DFT results

According to LAK, orthorhombic B4 V3 (Immm) (crystal structure from r²SCAN, cell edges a, b, c in order of increasing length) has a mean Fermi velocity of 4.79 ×10⁵ m/s.
At the DFT (r2SCAN) level, cubic carbon (Fd-3m) ([100] compression with full transverse and shear relaxation) shows a strain energy (at 24% compressive strain) of 1176.9 meV/atom, a strain energy (at 26% compressive strain) of 1365.0 meV/atom, a strain energy (at 28% compressive strain) of 1560.0 meV/atom and a strain energy (at 30% compressive strain) of 1758.8 meV/atom.
At the DFT (r2SCAN) level, amorphous SiO2 with one added Mo atom (net charge 0, mean of per-cell minimum-energy sites) (remark: a learned potential made the glass) shows a Bader charge of Mo of 1.01 e and a net spin moment of 4 μB.
At the r2SCAN-D4//ωB97X-D3(BJ) level, the gas-phase reaction Ru(cyclo[CHCHCHCHN])(EtCp) + Si(OH)(NH2)3 → Ru(OSi(NH2)3)(EtCp) + cyclo[CHCHCHCHNH] (second reactant: a molecular model of a silanol on nitride; surface modeled: silicon nitride) (remark: not checked against measurements; the new group bends back onto the metal, which a surface may not allow) shows a reaction enthalpy at 298 K of 89.6 kJ/mol.
According to rev-vdW-DF2//r2SCAN+rVV10, the reaction Mo(MeCp)(CO)2(NO) → Mo(MeCp)(CO)2* + NO* (Mo(MeCp)(CO)2(NO) = dicarbonyl(methylcyclopentadienyl)(nitrosyl)molybdenum) on clean ruthenium (0001) surface (1.01 nm² supercell) (remark: not checked against measurements) has a reaction energy (from the separated reactants to the adsorbed products) of -3.87 eV.
According to hybrid DFT (HSE06), interstitial O neighboring C at the Si position in α-quartz silica (lowest-energy configuration for each charge state) (remark: not checked against measurements) has a change in formation energy at a hydrostatic volume change of -1.5% (charge 0) of -28 meV, a change in formation energy at a hydrostatic volume change of +1.5% (charge 0) of 32 meV, a change in formation energy at -2% biaxial strain in the (001) plane (charge 0) of -99 meV, a change in formation energy at +2% biaxial strain in the (001) plane (charge 0) of 122 meV, a change in formation energy at -1% strain under uniaxial stress along [100] in the most favourable orientation (charge 0) of -59 meV and a change in formation energy at +1% strain under uniaxial stress along [100] in the most favourable orientation (charge 0) of -10 meV.
At the ωB97M-V//ωB97X-D3(BJ) level, the gas-phase ligand-exchange reaction TiF4 + AlH3 → TiHF3 + AlH2F (remark: not checked against measurements) shows a reaction enthalpy at 298 K of 2.5 kJ/mol, a Gibbs energy of reaction at 100 °C and 1 bar of -7.2 kJ/mol, a Gibbs energy of reaction at 200 °C and 1 bar of -9.8 kJ/mol, a Gibbs energy of reaction at 300 °C and 1 bar of -12.4 kJ/mol and a Gibbs energy of reaction at 400 °C and 1 bar of -14.9 kJ/mol.
According to scalar-relativistic LDA, the isolated neutral H–Cu diatomic system (zero of energy at infinitely separated atoms, lowest electronic state obtained) (remark: not checked against measurements) has an interaction energy (0.6 Å apart) of 29.62 eV, an interaction energy (0.7 Å apart) of 15.48 eV, an interaction energy (0.8 Å apart) of 7.450 eV, an interaction energy (0.9 Å apart) of 2.691 eV, an interaction energy (1 Å apart) of -0.155 eV and an interaction energy (1.1 Å apart) of -1.826 eV.
According to r2SCAN ΔSCF on r2SCAN+rVV10 geometries, an S atom (in C6H5S; bonded to C, and to 3 W of the surface) of reacted PhSH (split into C6H5S (on W) and H (on W)) on bare W(110) (coverage 0.88 per nm²) (remark: its lab check passed, but had no case like this; other products may be lower) has a core-level S 2p3/2 binding energy (from the Fermi level, calibrated to one measured line) of 163.03 eV.
At the B3LYP-D4/C-PCM level, the third transition state in the aqueous cleavage of the Si-N bond of Si(NHSiH3)(NH2)2-NH2 (a cluster model of silicon nitride) by water (3 further explicit waters, in pure water, associative path; at this point: H transfer) shows a Si-N distance (bond to the leaving group) of 2.038 Å and a magnitude of the imaginary frequency of 578 cm-1.
According to CCSD(T)//ωB97X-D3(BJ), the electron-induced heterolytic cleavage InFBr2 → InFBr⁺ + Br⁻ in the gas phase (remark: not checked against measurements) has a thermochemical threshold energy at 0 K of 8.22 eV.
At the r2SCAN on r2SCAN+rVV10 geometries level, reacted MeCHO (bonded to the surface, from which H2O came loose) on am-Al2O3 with a surface OH concentration of 7.2 per nm² (surface coverage 0.90 nm⁻²) (remark: one small patch, and a learned potential made the glass; the surface is metastable, as it has a lower form; other products may be lower) shows a shift of the vacuum level by the adsorbate (relative to the adsorbate-free surface) of 0.01 eV.
According to ωB97M-V//ωB97X-D3(BJ), gaseous Zn(OSiMe3)2 (name: bis(trimethylsiloxo)zinc) has a Zn 4s share of the extra electron's orbital in the relaxed anion of 59 %, a O 2p share of the extra electron's orbital in the relaxed anion of 14 %, a O 2s share of the extra electron's orbital in the relaxed anion of 4 %, a share of the extra electron's orbital in the relaxed anion that lies outside the free atoms' occupied shells of 20 % and a root-mean-square radius of the extra electron's orbital in the relaxed anion of 2.0 Å.
According to transition-state theory on r2SCAN+rVV10, (cyclopentadienyl)tris(dimethylamido)hafnium adsorbed on a full inhibitor layer of CF3COOH (bound by CF3COOH → C2O2F3* + ½ H2; 6.1 per nm²), less one molecule per cell, on clean copper (111) surface (1.48 nm² slab cell, gas phase at 10 Pa) (remark: not checked against measurements; the adsorbed precursor is ionized, so this holds only at about one per cell; with estimated vibrations) has a log10 of the equilibrium fractional coverage by the intact molecule, ignoring reactions (250 °C) of -7.1.
According to PBE0-D3(BJ)/SMD//B3LYP-D4 with 12 explicit outer waters, the aqueous half-reaction [FeF2(H2O)4]⁺ + e⁻ ⇌ [FeF2(H2O)4] (remark: the method's mean absolute error on like measurements is 0.19 V) has a standard reduction potential vs SHE of 0.60 V.
According to HSE06 on r2SCAN geometries, an O vacancy holding two H (charge +1; as H2; the missing O was bonded to 2 In, 1 Ga and 1 Zn; nearest metals Zn at 2.2 Å, Ga at 2.3 Å, In at 2.6 Å, In at 2.6 Å and Ga at 3.2 Å) in amorphous InGaZnO4 of low density (4.75 g/cm³) (remark: not checked against measurements; a learned potential made the glass; this form is never the stable one in HSE06) has a standard deviation of the whole ESR pattern from In, Ga and H hyperfine splittings of 75.2 mT, a standard deviation of the whole ESR pattern from In, Ga and H hyperfine splittings (without the nucleus that adds most) of 47.8 mT and a participation ratio of the spin (as a share of a cell of about 170 atoms) of 0.042.
According to rev-vdW-DF2, interstitial hydrogen just below the silicon-terminated (111) surface of C54-phase TiSi2 (axes a < b < c, 1.5 H atoms/nm², most stable site 2.15 to 4.3 Å deep) (remark: this method missed its lab check on pure metals; the clean surface is partly reconstructed) has an absorption energy (H taken from gaseous ½ H2, negative if exothermic) of 0.55 eV and an energy relative to H on the surface of 0.82 eV.
At the HISS level, an O vacancy near the interface of SiO2 on Si(001) under 1.5% biaxial tension (site with 2 bonded Si neighbours, 0.3 Å into Si from interface 1) (remark: one site in one model; shallow levels aren't counted) shows a stable charge across the gap of Si of 0.00 e.
At the hybrid DFT (HSE06) level, F on C's site next to N on C's site in 4H-SiC (P63mc) (4H polytype, charge -1, spin 1/2, on the hexagonal site of C and the quasi-cubic site of C, about C1 symmetry, nucleus: C with 4 Si at 1.87 to 1.93 Å, 4.71 Å from the atom with the most spin) shows an isotropic ¹³C hyperfine coupling a of 37.6 MHz, an axial ¹³C hyperfine coupling b (A∥ = a + 2b) of 3.68 MHz, a net spin on the atom (in its Voronoi cell) of 0.048 electrons, a net s spin on the atom (in its PAW sphere) of 0.006 electrons and a net p spin on the atom (in its PAW sphere) of 0.018 electrons.
At the CCSD(T)//ωB97X-D3(BJ) level, gaseous Ti(SH) (name: (sulfanyl)titanium) (remark: not checked against measurements) shows an adiabatic ionization energy of 6.68 eV, a vertical electron affinity of 1.19 eV, an adiabatic electron affinity of 1.23 eV and an anion vertical detachment energy of 1.27 eV.
At the harmonic transition-state theory on rev-vdW-DF2 level, the surface reaction Al(N(CH3)2)3F(ads) → Al(N(CH3)2)3(ads) + F(ads) on Al3Ta(110) with Al termination (remark: this method missed its lab check on barriers) shows a log10 of the forward rate constant in s⁻¹ (200 °C) of 8.4, a log10 of the forward rate constant in s⁻¹ (300 °C) of 9.4, a log10 of the forward rate constant in s⁻¹ (400 °C) of 10.1 and a log10 of the backward rate constant in s⁻¹ (300 °C, per site at unit coverages) of 7.1.
According to a collision-limit estimate on ωB97M-V//PBE0-D3(BJ), the gas-phase reaction [Mg(OSiMe3)2]2 → 2 Mg(OSiMe3)2 (remark: not checked against measurements) has a log10 of an upper bound on the high-pressure rate constant in s⁻¹ (200 °C) of -9.5, a log10 of an upper bound on the high-pressure rate constant in s⁻¹ (300 °C) of -4.2 and a log10 of an upper bound on the high-pressure rate constant in s⁻¹ (400 °C) of -0.5.
According to DFT (r2SCAN), Se at the N position in β-silicon nitride (3-coordinate N site, mean N–Si bond length 1.74 Å, spin-only moments 0 μB (charge -1) and 1 μB (charge -2), charge -1 in a higher-lying local minimum) (remark: it has rearranged away from the named sites; one charge is never the lowest (negative U); such values missed their lab check) has a relaxation energy (charge -1, from the geometry of charge -2) of 1.01 eV, a Huang Rhys factor (charge -1, from the geometry of charge -2) of 39, an effective phonon energy (charge -1, along the -1/-2 configuration coordinate) of 21 meV, a relaxation energy (charge -2, from the geometry of charge -1) of 1.19 eV, a Huang Rhys factor (charge -2, from the geometry of charge -1) of 45 and an effective phonon energy (charge -2, along the -1/-2 configuration coordinate) of 23 meV.
According to r2SCAN + transition-state theory, interstitial H in amorphous In-Ga-Zn oxide (In:Ga:Zn = 2:2:1) (168-atom sample no. 1) (remark: a learned potential made the glass; the activation energy is too high, to judge by measurements) has an activation energy of the defect's diffusivity (charge +1, 100 to 400 °C) of 1.29 eV and a log10 of the diffusivity's Arrhenius prefactor in cm²/s (charge +1, 100 to 400 °C) of -1.0.
At the DFT-PBEsol level, Al_4/1T-PtSe2 (monolayer) (prior to any reaction with the substrate) (remark: the same calculation in r2SCAN+rVV10 missed its lab check; rests on an intact structure that is metastable against reacting with the surface; the flat form isn't level) shows an energy of the heaped or upright form less the flat-lying form of 0.02 eV.
At the DFT-PBEsol level, Mg2Ni3Si (R-3m) (remark: not checked against measurements) shows a Fermi surface area summed over both spins of 18.2 Å⁻², a mean Fermi velocity of 4.31 ×10⁵ m/s and a density of states at the Fermi level of 0.410 states/(eV atom).
According to HSE06-D3(BJ)//r2SCAN+rVV10, the reaction O-H* + Hf(NMe2)4 → O-Hf(NMe2)3* + HNMe2 (Hf(NMe2)4 = tetrakis(dimethylamido)hafnium) at a full inhibitor layer of acetylacetone (enol) (bound by Hacac + OH* → C5H7O2* + H2O; 3.3 per nm²) on amorphous HfO2 film surface with an areal OH density of 6.7/nm² (1.19 nm² supercell) (remark: not checked against measurements; a surface atom is drawn up, over an unknown barrier; one patch of a glass that a learned potential made) has a reaction energy (from the separated reactants to the adsorbed products) of 0.47 eV and a reaction energy (from the separated reactants to the separated products) of 0.52 eV.
At the DFT-PBEsol level, N at the Σ3 (110) twist grain boundary in bcc Mo (one solute atom per 0.84 nm²) (remark: the same calculation in r2SCAN missed its lab check) shows a segregation energy from an interstitial site in bulk Mo (negative if bound) (most stable site) of -1.35 eV.
According to HSE06 + Boltzmann transport with a constant relaxation time, half-Heusler MgAuSn (F-43m) (r2SCAN structure) (remark: the same calculation in r2SCAN missed its lab check on Hall coefficients for a constant mean free path) has an ordinary weak-field Hall coefficient at 295 K (negative if electron-like) of 2.57 ×10⁻¹⁰ m³/C.
According to ωB97X-D3(BJ), the gas-phase ligand-exchange reaction TiCl4 + AlH(CH3)2 → TiHCl3 + Al(CH3)2Cl has a reaction entropy at 298 K and 1 bar of 16.7 J/(mol K) and a zero-point contribution to the reaction enthalpy of 0.9 kJ/mol.
According to HSE06 on r2SCAN geometries, InAs (F-43m) with Sn on 3.7% of the In sites (6.6×10²⁰ cm⁻³) (periodic array of neutral dopants, at the undoped r2SCAN+rVV10 lattice, no spin-orbit coupling) (remark: not checked against measurements; the sampled k-points may miss some valleys) has a Fermi level above the conduction band edge (undoped host with as many electrons in jellium) of 1.402 eV.
According to r2SCAN with HSE06 band edges, Ni at the Zr position in orthorhombic zirconium dioxide (Pca21) (under the most favourable growth conditions for the dopant, Δμ_Ni = -1.31 eV and Δμ_Zr = -8.99 eV relative to the elemental phases) (remark: not checked against measurements) has a formation energy with Fermi level in mid gap of 0.62 eV.